Calculated properties

At the r2SCAN on HSE06 geometries level, Va_Zn in indium gallium zinc oxide InGaZnO4 in P2/m (row-ordered Ga/Zn, q = +1, S = 1/2, approximately C1 symmetry) (remark: the state is in doubt) shows a total spin population on the Ga atoms of 0.00 electrons, a total spin population on the In atoms of 0.01 electrons, a total spin population on the O atoms of 0.98 electrons and a total spin population on the Zn atoms of 0.02 electrons.